Computed values

compound & symmetry & case & functional & remark & result \\
\hline
amorphous InGaZnO4 (cooled at 3 K/ps) & - & O atom (bonded to 1 In, 1 Ga and 1 Zn; 3.33 Å from the defect) at interstitial H (charge -1; as H on metal; nearest metals In at 1.8 Å, Zn at 2.5 Å, Ga at 2.9 Å, In at 3.1 Å and Ga at 3.1 Å) & r2SCAN & such values missed their lab check; a learned potential made the glass; usually not the lowest form at this charge; includes a lasting rearrangement of the glass & ¹⁷O QCC (C_Q) 5.12 MHz; asymmetry parameter η of the electric field gradient tensor 0.84 \\
boron nitride & F4̄3m, No. 216 & point defect Si_B, net spin 1 μB at charge 0 and 0 μB at charge -1 & HISS & one charge is never the lowest (negative U); this method missed its lab check & acceptor ionization energy (0/-) 6.01 eV; E_CBM - E(0/-) 0.64 eV \\
β-Ga2O3 & C2/m & Mg on Ga's site next to a vacancy of Ga, on the Ga site with 4 O neighbours at a mean 1.84 Å and the Ga site with 4 O neighbours at a mean 1.84 Å, net spin 1 μB at charge +1 and 2 μB at charge 0, in a metastable form at charge 0 & HISS & the same atoms are lower as another defect; one charge is never the lowest (negative U); the pair isn't bound at some charges; this method missed its lab check & E(+/0) - E_VBM 2.28 eV; donor ionization energy (+/0) 3.11 eV \\
amorphous In-Ga-O with In:Ga = 1:2 & - & O atom (bonded to 1 In and 3 Ga; 3.43 Å from the defect) at an O vacancy (charge +2; the missing O was bonded to 2 In and 1 Ga; nearest metals Ga at 2.1 Å, In at 2.2 Å, In at 2.4 Å, Ga at 2.9 Å and Ga at 3.4 Å) & r2SCAN & such values missed their lab check; a learned potential made the glass; the sign means little, as η is near 1 & ¹⁷O QCC (C_Q) -2.27 MHz; asymmetry parameter η of the electric field gradient tensor 0.96 \\
antimonselite (antimony selenide) & - & point defect B_Se, on the 4c site with 5 Sb neighbours at a mean 3.00 Å & HSE06 & a further charge may be stable & lowest stable defect charge state -3 e \\
additional nickel atom in the amorphous Al₃O₃N matrix & - & charge +1, mean over cells' lowest sites & r2SCAN & this method missed its lab check; a learned potential made the glass & NN distance around Ni 1.94 Å \\
cubic Y2O3 & Ia-3 & Ca on Y's site, charge -1, on the Y site with 6 O at 2.28 Å, atom: O with 3 Y at 2.21 to 2.30 Å and 1 Ca at 2.37 Å, 2.4 Å from the defect & PBEsol ΔSCF on r²SCAN geometries & such values missed their lab check & O 1s core-level binding energy shift from the defect-free crystal -0.53 eV \\
amorphous In-Ga oxide (In:Ga = 1:5) & - & O atom (neighbours Ga at 1.83 Å (which has 4 O), Ga at 1.84 Å (5 O), Ga at 2.02 Å (5 O)), defect-free, quenched sample 4 & LAK ΔSCF on r²SCAN geometries & not checked against measurements; a learned potential made the glass & O 1s core-level shift (CLS) from the mean O binding energy in the pristine film -0.01 eV \\
bare TiN(100) surface & - & ordered monolayer of the phosphonic acid C6H6F9O3P (R-PO(OH)2 → RPO3H* + ½ H2, R = 1H,1H,2H,2H-perfluorohexyl) & optB88-vdW on rev-vdW-DF2 geometries & not checked against measurements; a small difference, which magnifies errors & differential reaction energy per molecule from 2.80 to 3.20 molecules/nm² (negative = favorable) -5.8 eV; differential reaction energy per molecule from 3.20 to 3.74 molecules/nm² (negative = favorable) -4.6 eV \\
polar orthorhombic (Pca21) ZrO2 with Sc on 6.25% of the cation sites and Mo on 3.12% of the cation sites & - & stress-free, one quasi-random Zr29Sc2MoO64 cell, uniform polarization reversal through the tetragonal structure & PBEsol & the same calculation in r2SCAN+rVV10 missed its lab check; real films switch at far lower fields & E_c,int from the path's maximum slope, forward direction 8.8 MV/cm; backward-switching intrinsic E_c, from the steepest gradient of the energy–polarization path 9.0 MV/cm \\
α-Al2O3 & R-3c & Ca on Al's site next to Hf on Al's site, charge -2, atom: Hf with 6 O at 2.03 to 2.20 Å and 1 Al at 2.57 Å, part of the defect & r2SCAN & - & Hf Bader charge q (ground state) 1.72 e \\
w-aluminum nitride & - & Si_Al–Zr_Al complex, charge +1, spin 1/2, about C1 symmetry, nucleus: Al with 4 N at 1.86 to 1.95 Å, 3.27 Å from the atom with the most spin & r²SCAN on HSE06 geometries & - & ∫(ρ↑ − ρ↓) dV over the atom's Voronoi cell 0.011 electrons \\
an α-In2Se3-type monolayer of GaInSSe2 (Se-Ga-S-In-Se from the bottom) & - & the polar form is the one with its fourfold metal below, in a form with sixfold metals and the middle anion centred (AbCaB), on its own relaxed lattice & r²SCAN+rVV10 & not checked against measurements & E − E_polar 637.13 meV per 5-atom cell \\
Au on Ti's site in amorphous Ti47N33O20 & - & mean over sites & r2SCAN & not checked against measurements; a learned potential made the glass; some hops don't start from their lowest state; only 2 sites gave a value; sites were chosen for an easy hop of the host's atom & energy barrier for hopping into an adjacent Ti vacancy 1.04 eV \\
nickel monosilicide & Pnma, No. 62 & defect pair of platinum and off-center nitrogen, each replacing one nickel atom,, MnP type structure, 96-site supercell, 3.45 Å apart, on lattice sites 3.34 Å apart, sharing 1 host neighbour, N beside 3 Si and 1 Ni & PBEsol on rescaled r²SCAN geometries & not checked against measurements; may include binding to the vacancy beside N & binding energy E_b (positive values indicate an attractive interaction) 0.117 eV \\
the reaction SiI2N(CH3)2* → SiIN(CH3)2* + I* on Si/Ti-terminated Ti5Si3(0001) & - & - & r²SCAN+rVV10//rev-vdW-DF2 & not checked against measurements; run without spin, with rev-vdW-DF2's change with spin added; the program warned about an electronic state & reaction energy with each species adsorbed separately -1.36 eV \\
gas-phase reaction Al(CH3CH(CH3)O)(CH3)2 + SiCl(OSiH3)3 → Al(CH3)2Cl + Si(OSiH3)3(OCH(CH3)2) & - & second reactant: a molecular model of a chloride; surface modeled: silica & ωB97M-V//ωB97X-D3(BJ) & not checked against measurements & Gibbs free energy of reaction at 200 °C and 1 bar -41.4 kJ mol⁻¹; Gibbs free energy of reaction at 300 °C and 1 bar -39.8 kJ mol⁻¹; Gibbs free energy of reaction at 400 °C and 1 bar -38.3 kJ mol⁻¹ \\
amorphous In-Ga-O with In:Ga = 2:1 & - & Ga atom (neighbours O at 1.84, 1.86, 1.96 and 2.03 Å; H at 1.75 Å; nearest metal In at 2.97 Å; 1.75 Å from the defect) at an O vacancy holding one H (charge +1; as H on metal; the missing O was bonded to 2 In and 2 Ga; nearest metals Ga at 2.0 Å, In at 2.0 Å, In at 2.2 Å, Ga at 2.5 Å and Ga at 3.7 Å) & HSE06 on r²SCAN geometries & such values missed their lab check; a learned potential made the glass & quadrupole interaction constant C_Q of the ⁷¹Ga nucleus -10.4 MHz; asymmetry parameter η of the electric field gradient tensor 0.35 \\
InAl3P4 & P-43m & interstitial Si, an ordered alloy & HSE06 & a lower state may be missing; a charge may not be stable; a further charge may be stable; this method missed its lab check & lowest stable defect charge state -2 e \\
interstitial F in amorphous In-Zn oxide (In:Zn = 2:1) & - & at a site where it rests at charge -1 as a fluoride ion, with F bonded to Zn at 2.07 Å, Zn at 2.08 Å, Zn at 2.24 Å, Fermi level at the conduction band minimum, against ½F2 & DD-PBE0 & a learned potential made the glass; not checked against measurements; one site in one model & E_f (q = -1) -2.89 eV \\
SrF₂(111) & - & reaction Sr(OCH3)2* → Sr vacancy + Sr(OCH3)2(g) at a top Sr atom (originally bonded to 7 F), 1.29 nm² cell & ωB97M-V//r²SCAN+rVV10 & not checked against measurements & energy cost of releasing the etch product from the surface into the gas phase 6.53 eV \\
Ru₂Al₃ & I4/mmm, No. 139 & B bound to the Al vacancy, the lowest of the inequivalent Al sites, B next to 4 Ru and 1 Al, including the vacancy's formation, B taken from B2H6 with release of H2, removed Al referred to the pure element & r²SCAN+rVV10 on rescaled r²SCAN geometries & not checked against measurements & solution energy without ZPE correction 1.41 eV; solution energy including r2SCAN zero-point energy 1.06 eV \\
regular Si atom (as a self-trapping site) near the interface of HfO2/SiO2 on Si(110) & - & 1.6 Å into the amorphous SiO2 from interface 3, the second interface of SiO2 with HfO2, at a site bonded to 4 O & HSE06 & one site in one model & total spin magnetic moment (q = 0) 0.00 Bohr magnetons \\
rearranged form of amorphous HfO2 with F, then modified (O replaced by 2 F: 2.5 per nm²) & - & recoil ejection of HfF4 from the surface, kick along the outward normal to the group HfF4 as a whole with ligands that it shared with its neighbours, which has 1 Hf-F, 1 Hf-O and 3 F-Hf bonds to the surface and whose Hf lies 1.86 Å below the highest atom, 1.19 nm² cell at 0 K & HSE06 on r²SCAN geometries & not checked against measurements; a learned potential made the glass & E_removal (neutral HfF₄ to infinite separation, unrelaxed) 11.26 eV \\